DFT results

Cd4HgZnTe6 (P3m1), +1% uniaxial strain along [0001] by HSE06 hybrid DFT -> computed band gap 1.03 eV
CsPO2 (#152) by r2SCAN meta-GGA -> bulk modulus 15 GPa
C9H8ClNO3 (P-1), at 3 GPa by GW (G0W0@r²SCAN) -> computed smallest direct gap 5.372 eV
Zr3PtNiMnAl3 (#174) by HISS -> volume 16.3 Å³ per atom